hydroxylated (001) surface of monoclinic HfO2 with 7.6 bridging OH groups per nm², O atom (bonded to N, and to Hf of the surface) of intact adsorbed N2O, surface coverage 0.95 nm⁻² by r2SCAN ΔSCF on r2SCAN+rVV10 geometries (remark: its lab check passed, but had no case like this; less sure, as electrons probably drifted into a level that the hole pulls down) -> EB(O 1s) (adsorbate-free surface E_vac = 0, calibrated to one experimental line) 540.99 eV, O 1s core-level shift with respect to the substrate line 5.68 eV, final-state component of the O 1s CLS (referenced to the substrate line) 1.82 eV